RhPdAg2Cd4 (space group P4/mmm) | r2SCAN+rVV10 | magnetic moment: 0.00 μB/atom